DFT results

| Crystal | System | Theory | Remark | Reaction energy of the ligand's uptake [eV] |
|---|---|---|---|---|
| ZrF4 in the amorphous phase | reaction Zr(acac)2* + F* + Hacac(g) → Zr(acac)3* + HF(g) at a top Zr atom (originally bonded to 6 F), periodic surface cell, 1.39 nm² in area | rev-vdW-DF2//r2SCAN+rVV10 | not checked against measurements; a state may be metastable; crowded by its periodic images; one site of one small amorphous model | 0.80 |
| β-ZrF4(100) with one added ZrF4 unit | reaction ZrBr2* + F* + SiBr4(g) → ZrBr3* + SiFBr3(g) at the added Zr atom (originally bonded to 6 F), 1.54 nm² cell | ωB97M-V//r2SCAN+rVV10 | not checked against measurements; a state may be metastable | -0.20 |
| fluorinated (0001)-oriented alpha-phase Al2O3, fluorine areal density 10.2×10¹⁴ cm⁻² | reaction AlBr* + F* + HBr(g) → AlBr2* + HF(g) at a top Al atom (originally bonded to 3 F and 3 O), after surface restructuring, in a cell of 1.37 nm² | HSE06-D3(BJ)//r2SCAN+rVV10 | not checked against measurements; the surface has many rebuilt forms, and lower ones may exist | 0.26 |
| SrF2(111) | reaction Sr(OCH3)* + F* + Si(CH3)3(OCH3)(g) → Sr(OCH3)2* + SiF(CH3)3(g) at a top Sr atom (originally bonded to 7 F), periodic surface cell, 1.29 nm² in area | r2SCAN+rVV10 | not checked against measurements | 0.33 |